First-principles data

Calculations on the reaction H(g) → H(surface) on initially bare AlN(10-10), after adsorbing 6.5 H per nm² (0.93 nm² cell) with HSE06//r²SCAN+rVV10 (remark: not checked against measurements) yield an average reaction energy from zero to this coverage of -3.14 eV.
Calculations on the reaction Ir(EtCp)(cod)(g) + 9/2 CH3CH(CH3)OH(g) → Ir(s) + 9/2 CH3C(CH3)O(g) + 15/2 C2H4(g) (cod: 1,5-cyclooctadiene) with optB88-vdW//rev-vdW-DF2 (remark: this method missed its lab check, putting depositions too far uphill) yield an electronic contribution to the reaction energy of 5.10 eV, a ΔG at 200 °C with each gas at 1 bar of -1.49 eV, a ΔG at 300 °C with each gas at 1 bar of -2.70 eV and a ΔG at 400 °C with each gas at 1 bar of -3.90 eV.
Calculations on the double Shockley stacking fault (6,2) on (0001) in SiC (P63mc) (4H polytype, Zhdanov numbers counted towards the Si face, under 2% compressive biaxial strain in the plane) with HSE06 on r²SCAN geometries yield a −eΔφ across the fault, going toward the cation face (φ = electrostatic potential) of -0.218 eV.
Calculations on an adlayer of acac on Ru/Si-terminated CsCl-type RuSi(110) (0.97 nm² cell, acac: acetylacetonate) with optB88-vdW//rev-vdW-DF2 (remark: not checked against measurements) yield an adlayer formation energy per adsorbate at 1.0 nm⁻², from CH₄(g), H₂O(g) and H₂(g) of 4.33 eV, an adlayer formation energy per adsorbate at 2.1 nm⁻², from CH₄(g), H₂O(g) and H₂(g) of 4.16 eV, an adlayer formation energy per adsorbate at 3.1 nm⁻², from CH₄(g), H₂O(g) and H₂(g) of 4.49 eV, an adlayer formation energy per adsorbate at 4.1 nm⁻², from CH₄(g), H₂O(g) and H₂(g) of 4.61 eV and an adlayer formation energy per adsorbate at 5.1 nm⁻², from CH₄(g), H₂O(g) and H₂(g) of 5.01 eV.
Calculations on a single Al adatom on hydroxylated α-Al2O3(0001), with 15.3 bridging OH per nm² (adsorption only, no surface reaction) with rev-vdW-DF2 (remark: the same calculation in r2SCAN+rVV10 missed its lab check) yield an E_bind vs. free atom (> 0 if bound) of 1.23 eV.
With r²SCAN+rVV10, we obtain for the reaction SiH4 → SiH3* + H* on clean ruthenium (0001) surface (simulation cell cross-section 1.01 nm²) (remark: not checked against measurements; other bonds change too) a reaction energy to the adsorbed products, relative to the separated reactants of -3.45 eV.
With HSE06, we obtain for an O vacancy holding one H in amorphous InGaZnO4 (remark: a learned potential made the glass; not checked against measurements; leaves out levels buried in the valence band; some of its traps are shallow in r2SCAN, and may ionise in a larger cell) a SD over sites of the filled KS defect level, q = -1 of 0.42 eV.
Calculations on the etch step (*O)2SiCl2 + HCl(g) → (*O)SiCl3 + *OH (HCl breaking the Si-O back bond; once the site has reacted with 1 HCl) on amorphous SiO₂ with a surface OH density of 4.1 nm⁻² (Si site with initial bond lengths Si-O 1.60, 1.61 Å and Si-Cl 2.03, 2.04 Å, breaking the 1.61 Å bond, 1.45 nm² cell) with transition-state theory on HSE06-D3(BJ)//r²SCAN+rVV10 with a CCSD(T) cluster correction (remark: r2SCAN+rVV10 missed its lab check on barriers; one patch of a glass that a learned potential made; one site of one small amorphous model; the surface is metastable, as it has a lower form) yield a common logarithm of the rate in s⁻¹ per empty site for crossing the barrier from the gas at 1 Torr and 25 °C of -19.8, a common logarithm of the rate in s⁻¹ per empty site for crossing the barrier from the gas at 1 Torr and 250 °C of -10.4, a common logarithm of the rate in s⁻¹ per empty site for crossing the barrier from the gas at 1 Torr and 600 °C of -5.3, a log10(k/s⁻¹) for barrier crossing from the adsorbed state at 25 °C of -16.5, a log10(k/s⁻¹) for barrier crossing from the adsorbed state at 250 °C of -4.4 and a log10(k/s⁻¹) for barrier crossing from the adsorbed state at 600 °C of 2.0.
With ωB97M(2)//PBE0-D3(BJ), we obtain for the gas-phase reaction Sc(NMe2)3 + NH3 → Sc(NH2)(NMe2)2 + HNMe2 (remark: not checked against measurements; the saddle lies below the separated products; the reactants first form a complex; the barrier from the reactants' complex may be much higher) an apparent enthalpy barrier of the single step at 298 K, relative to infinitely separated reactants of -52.9 kJ/mol.
Calculations on layered hexagonal (held flat) Al0.75Sc0.25N with Y on 8.33% of the cation sites (clamped to the wurtzite phase's (0001) plane at 0% biaxial strain, one quasi-random Al32Sc12Y4N48 cell) with HSE06 on r²SCAN+rVV10 geometries (remark: not checked against measurements) yield an energy above the wurtzite film of 270.5 meV per formula unit.
Calculations on the reaction HI* → H* + I* on Al/Ni-terminated NiAl(110) precovered with 10.7 O per nm² (0.94 nm² cell) with optB88-vdW//rev-vdW-DF2 (remark: the same calculation in rev-vdW-DF2 missed its lab check on clean surfaces' barriers; the surface itself rearranges; the saddle is mainly another motion than the bond's breaking) yield a reverse activation barrier from the separately adsorbed products of 1.41 eV.
Calculations on an O atom (bonded to 1 In, 1 Ga and 1 Zn at 1.84 to 2.10 Å) in amorphous multicomponent oxide with In, Ga and Zn cations in a mole ratio of 1:2:1 (no defects, quench #3) with r²SCAN with semicore states (remark: such values missed their lab check; a learned potential made the glass) yield a C_Q (e²qQ/h) of ¹⁷O of 5.47 MHz.
With RPBE ΔSCF on r²SCAN+rVV10 geometries, we obtain for a surface Ti atom (bonded to 3 O, and to 2 Cl of the adsorbate; 1.0 Å above the adsorbate-free surface's top heavy atom) beside reacted Cl2 (split into 2 × Cl (on Ti)) on O-terminated TiN(111) (1 ML of O on the sites of the next N layer, with H on one third of the O atoms) (adsorbed at a surface density of 1.08 × 10¹⁴ per cm²) (remark: its lab check passed, but had no case like this; an idealized termination; its calibration, in a metal, may not carry over; other products may be lower) an EB(Ti 2p3/2) (EF = 0, calibrated to one experimental line) of 455.93 eV.
Calculations on oxygen interstitial (O_i) in a-In-Ga-Zn-O with In:Ga:Zn = 1:3:2 (at a site where it rests at charge 0 as a peroxide ion, with O bonded to Ga at 1.87 Å, Zn at 2.03 Å, and O bonded to Zn at 2.13 Å, In at 2.20 Å, Fermi level at the conduction band minimum, against ½O2) with HSE06 (relaxed in HSE06) (remark: a learned potential made the glass; not checked against measurements, and a related check on crystals missed; one site in one model) yield a formation energy in charge state -1 of 0.20 eV and a formation energy in charge state -2 of -1.29 eV.
With r²SCAN + Boltzmann transport with electron-phonon scattering, we obtain for HfIr3 (Pm-3m) (remark: this method missed its lab check on Hall coefficients for a constant mean free path) an ordinary RH (295 K, B → 0) of 3.86 ×10⁻¹⁰ m³/C and a phonon-limited Hall mobility μH at 295 K of 37 cm² V⁻¹ s⁻¹.
With r2SCAN, we obtain for an O atom (bonded to 1 Ga and 2 Zn; to 1 Ga and 3 Zn without the defect; 1.47 Å from the defect) at interstitial H (charge +1; as a hydroxyl; nearest metals Zn at 2.3 Å, Zn at 2.3 Å, Zn at 2.7 Å, Zn at 2.7 Å and Ga at 2.8 Å) in amorphous multicomponent oxide with In, Ga and Zn cations in a mole ratio of 2:1:3 (remark: such values missed their lab check; a learned potential made the glass) a C_Q (e²qQ/h) of ¹⁷O of 4.35 MHz and an EFG tensor asymmetry of 0.84.